crystal & space group & method & result \\
\hline
TlInTeO6 & #150 & DFT-HSE06 & theoretical Eg^dir 1.89 eV; theoretical energy gap including spin-orbit interaction 1.89 eV \\
BiMgZnInO6 & #146 & DFT-HSE06 & theoretical Eg^dir 2.30 eV; theoretical energy gap including spin-orbit interaction 2.18 eV \\
CsK3SnGe8 & #107 & r2SCANh & theoretical Eg^dir 1.91 eV; ρ 3.67 g/cm³; decomposition energy (negative if stable) 64 meV/atom \\
Sr2Cd2SbAsF2 & R3m & DFT-HSE06 & theoretical Eg^dir 0.81 eV; theoretical energy gap including spin-orbit interaction 0.58 eV \\